DFT results

crystal, case, functional, remark, nearest-neighbour distance from the molecule's Hf to inhibitor H [Å], z-position of the precursor Hf relative to the top heavy atom of the undisturbed layer [Å], net molecular charge in the adsorbed state (Bader partitioning) [e]
clean W(110) surface, "tetrakis(dimethylamido)hafnium adsorbed on a full inhibitor layer of 1-hexyne (bound by BuCCH → C6H9* + ½ H2; 5.4 per nm²), less one molecule per cell,, simulation cell cross-section 1.48 nm²", r2SCAN+rVV10, -, 3.33, 3.3, 0.02
bare NiAl(110), "tetrakis(dimethylamido)hafnium adsorbed on a full inhibitor layer of aniline (bound by aniline → C6H6N* + ½ H2; 4.3 per nm²), less one molecule per cell,, 0.92 nm² cell", r2SCAN+rVV10, crowded by its periodic images, 3.15, 2.4, 0.01
clean Cu(111) surface, "(cyclopentadienyl)tris(dimethylamido)hafnium adsorbed on a full inhibitor layer of HCOOH (bound by HCOOH → CHO2* + ½ H2; 6.7 per nm²), simulation cell cross-section 1.48 nm²", r2SCAN+rVV10, -, 3.07, 3.8, 0.04
clean (100) surface of TiN, "tetrakis(dimethylamido)hafnium adsorbed on a full inhibitor layer of bis(dimethylamino)dimethylsilane (bound by SiMe2(NMe2)2 → SiC4H12N* + C2H6N*; 1.1 per nm²), simulation cell cross-section 1.78 nm²", r2SCAN+rVV10, -, 2.95, 3.0, 0.00
bare (001) face of TiSi2 in the C54 structure (Strukturbericht notation), "tetrakis(dimethylamido)hafnium adsorbed on a full inhibitor layer of butanal (bound by butanal → C4H7O* + H*; 3.8 per nm²), simulation cell cross-section 1.57 nm²", r2SCAN+rVV10, "the inhibitors move aside, over an unknown barrier; the slab has a lower form", 3.07, 1.4, 0.01
clean Pt(111) surface, "HfCl4 adsorbed on a full inhibitor layer of butanethiol (bound by BuSH → C4H9S* + ½ H2; 5.4 per nm²), less one molecule per cell,, simulation cell cross-section 1.67 nm²", r2SCAN+rVV10, -, 2.87, 2.2, 0.01
Cu2O(100) with 5.6 bridging OH per 100 Å² (model for the native oxide on copper), "tetrakis(dimethylamido)hafnium adsorbed on a full inhibitor layer of ethanol (bound by EtOH + OH* → C2H5O* + H2O; 5.6 per nm²), simulation cell cross-section 1.43 nm²", r2SCAN+rVV10, -, 3.44, 4.2, 0.01